First-principles data

According to r2SCAN+rVV10, antipolar orthorhombic (Pbca) ZrO2 with Ge on 6.25% of the cation sites and Ti on 6.25% of the cation sites (stress-free, one quasi-random Zr28Ge2Ti2O64 cell) has a mean Bader charge of Ge of 2.48 e, a mean Bader charge of Zr of 2.69 e, a mean Bader charge of Ti of 2.34 e and a mean Bader charge of O of -1.33 e.